Calculated properties

Task: estimate the r2SCAN+rVV10 result for the reaction MoO2(acac)* + H2 → MoHO(OH)(acac)* on β-Si3N4(0001) with 6.0 OH and 6.0 NH per nm², carrying the product of O-H* + MoO2(acac)2 → O-MoO2(acac)* + Hacac (slab cell with a surface area of 1.50 nm²) (remark: the slab has a lower form).
Answer: newly formed H-O bond length in the product 0.99 Å and newly formed Mo-H bond length in the product 1.71 Å

Task: estimate the ωB97M-V//r2SCAN+rVV10 result for the reaction O-H* + Sn(OMe)4 → O-Sn(OMe)3* + MeOH (first ligand exchange) on hydroxylated wurtzite ZnO(0001), with 5.6 bridging OH per nm² (1.08 nm² cell) (remark: r2SCAN+rVV10 missed its lab check on barriers; other bonds change too; the polar slab has an unscreened field).
Answer: activation barrier relative to the adsorbed state 0.72 eV and maximum uphill energy along the full pathway through desorption, from any state to any later one 1.26 eV

Q: What does DD-r2SCAN give for Tc on Hf's site in monoclinic HfO2 in P21/c (in its lowest form at each charge) (remark: the supercell may bias an open shell's anisotropy; not checked against measurements)?
A: The minimum principal component of the elastic dipole tensor for q = 0 (positive = expansive) is -8.8 eV, the median of the three elastic dipole tensor eigenvalues for the defect with charge 0 (positive when the crystal tends to expand) is -1.2 eV and the largest principal value of the elastic dipole tensor in charge state 0 (positive for lattice expansion) is 2.9 eV.

Task: estimate the RPBE//rev-vdW-DF2 result for the bond scission of adsorbed BH2Cl that gives BH2* and Cl* on molybdenum (110) (remark: the saddle has no imaginary mode on a rigid slab).
Answer: activation energy from the adsorbed reactant 0.21 eV and saddle-point energy with respect to the gaseous reactant -1.77 eV